First-principles data

Compound	Symmetry	Case	Method	Remark	Result
Mg4P6N12Te(10-11)	P6_3mc	-	r2SCAN	may be polar	surface formation energy 1.47 J m⁻²
Ru2BaSb2	I4/mmm	double counting: fixed, bands: r2scan, kelvin: 600	r²SCAN+DMFT at 600 K with a fixed double counting, paramagnetic, with an assumed rate for phonons	with mostly assumed scattering	ρ_DMFT(600 K) 77 μΩ·cm; thermoelectric power calculated within DMFT at 600 K -6 μV K⁻¹
AgSc2AsTe2	R-3m	-	r²SCAN+rVV10, quasi-harmonic to first order	-	α_V/3 at 300 K (r2SCAN) 15.1 10⁻⁶/K; mean linear CTE (300–1000 K, r2SCAN) 15.4 10⁻⁶/K; mode-averaged Grüneisen parameter at 300 K calculated with the r²SCAN functional 1.85; isochoric temperature derivative of pressure at 300 K from r2SCAN 3.08 MPa/K
LaSb3Te6	R3m	(11-20) surface	r²SCAN+rVV10	-	surface formation energy 0.54 J m⁻²
GaZnLiN2	P-4m2	-	HSE06	-	formation energy from the elements -0.27 eV per atom
InTlSeS	R3m	-	HSE06+D3	-	formation energy from the elements -0.62 eV per atom
Sn5Ba9Br16	P3m1	-	r²SCAN, from the optical spectrum	-	Drude plasma frequency 2.38 eV
BiCO3	R3m	-	r²SCAN with spin-orbit coupling	-	overall uniaxial spin fraction at the conduction band minimum in r²SCAN 55 %; valley splitting Δ_v of the valence band edge at the r²SCAN level 47 meV